Calculated properties

1. gas-phase reaction FeCpI(CO)2 → FeCp(CO)2 + I: r²SCAN-D4//PBE0-D3(BJ) bond dissociation enthalpy (BDE) at 298 K 195.3 kJ/mol
2. zinc-blende indium monophosphide [F4̄3m], substitutional Ga on the P site, N↑ − N↓ equivalent to 2 μB at q = +2 and 3 μB at q = +1: HSE (remark: one charge is never the lowest (negative U); the same atoms are lower as another defect; the spin is unsure; such barriers missed their lab check, and real ones can be far lower) E_b,p (classical, CC diagram, q = +1 before capture) 0.08 eV
3. gas-phase ion-pair formation e⁻ + TiCl3(NEtMe) → TiCl3⁻ + NEtMe⁺ (rearranged) + e⁻: PBE0-D3(BJ)//ωB97X-D3(BJ) (remark: not checked against measurements) minimum energy thermochemically required for the reaction at 0 K 6.24 eV
4. low-density a-InGaZnO₄ (ρ = 4.75 g/cm³), O atom (neighbours Zn at 1.83 Å (which has 3 O), Ga at 1.88 Å (4 O), In at 2.08 Å (4 O); 3.21 Å from the defect) at an O vacancy (charge +2; the missing O was bonded to 2 In and 1 Zn; nearest metals Zn at 2.4 Å, Zn at 2.8 Å, In at 2.9 Å, Ga at 3.9 Å and Zn at 4.0 Å): r²SCAN (remark: not checked against measurements; a learned potential made the glass; includes a lasting rearrangement of the glass; without the cell's charged background, about 0.2 eV higher per unit of positive charge; with the core hole its sign may differ) initial-state ΔBE(O 1s) vs. the O mean in the defect-free film 0.49 eV, initial-state ΔBE(O 1s) vs. the same atom without the defect 0.77 eV
5. BN [F-43m], O on N's site next to a vacancy of B, charge -2, atom: N with 3 B at 1.46 to 1.47 Å, 1.7 Å from the defect: HSE06 ΔSCF on r²SCAN geometries (remark: such values missed their lab check) change in nitrogen 1s binding energy from its perfect-crystal value -3.74 eV
6. Zr₂Si (dizirconium silicide) [I4/mcm], Si self-interstitial, lowest-energy non-dumbbell interstitial found, in an open site: r²SCAN + dilute-defect thermodynamics (remark: not checked against measurements; uses lower magnetic states in which it wasn't relaxed) E_f^eff (300 °C, stoichiometric) 3.95 eV, apparent defect formation energy at 300 °C, 0.2 at.% excess Si 2.28 eV, apparent defect formation energy at 300 °C, 0.2 at.% excess Zr 6.26 eV
7. GeCl4 adsorbed on bare Ir(111), coverage 0.98 per nm², intact: r²SCAN+rVV10 (remark: this method missed its lab check; partly dissociated, with a bond stretched by over 18%; at best metastable, as a reacted form is lower in r2SCAN+rVV10) adsorption energy E_ads (negative = exothermic) -2.35 eV
8. gaseous Hf(MeCp)2Me, name: methylbis(methylcyclopentadienyl)hafnium: ωB97X-D3(BJ) energy of zero-point vibrations 7.068 eV
9. e + AuCl(C₂H₄) → Cl + Au(C₂H₄)+ + 2e (dissociative ionization, gas phase): ωB97M-V//ωB97X-D3(BJ) (remark: not checked against measurements) minimum energy thermochemically required for the reaction at 0 K 11.17 eV
10. free-standing (011) slab of monoclinic (P21/c) Hf₀.₅Zr₀.₅O₂ with 8 cation layers, alternating Hf and Zr planes, 3 H₂O adsorbed per 38 Å² cell on each surface: r²SCAN+rVV10 (remark: not checked against measurements; sensitive to the arrangement of H) mean cation–anion bond length in cation layer 1 (numbered from the higher-vacuum-level side) 2.131 angstrom, mean cation–anion bond length in cation layer 2 (numbered from the higher-vacuum-level side) 2.122 angstrom, mean cation–anion bond length in cation layer 3 (numbered from the higher-vacuum-level side) 2.130 angstrom, mean cation–anion bond length in cation layer 4 (numbered from the higher-vacuum-level side) 2.128 angstrom, mean cation–anion bond length in cation layer 5 (numbered from the higher-vacuum-level side) 2.127 angstrom, mean cation–anion bond length in cation layer 6 (numbered from the higher-vacuum-level side) 2.130 angstrom
11. cubic BAs [F-43m], Be on B's site, charge -1, no free-carrier scattering, 1e20 defects/cm³, 300 K, relaxation-time approximation: HSE06 (partly with r²SCAN force constants) + T-matrix and Boltzmann transport (remark: the same calculation in r2SCAN missed its lab check on dopants that give free carriers) frequency up to which the spectral thermal conductivity integrates to 50% of κ_lat 4.3 THz, phonon mean free path (MFP) at which cumulative κ reaches 50% of the total 330 nm
12. a-Ta₂O₅ (4.7 OH/nm²), reaction [C4H9O3P]H* + Ru(EtCp)2 → [C4H9O3P]Ru(EtCp)* + EtCpH (Ru(EtCp)2 = bis(ethylcyclopentadienyl)ruthenium) at a full inhibitor layer of butylphosphonic acid (bound by BuPO3H2 + OH* → PC4H10O3* + H2O; 4.7 per nm²), less one molecule per cell,, slab cell with a surface area of 1.27 nm²: r²SCAN+rVV10 (remark: not checked against measurements; one patch of a glass that a learned potential made; the reference layer relaxed to a lower form; the separated products may be too high; the slab has a lower form) overall energy change of reaction from isolated reactants to isolated products 1.85 eV